Computed values

formula, space group, functional, bulk modulus [GPa]
BaCu4P2, C2/m, PET-OMat-S (machine-learned potential), 69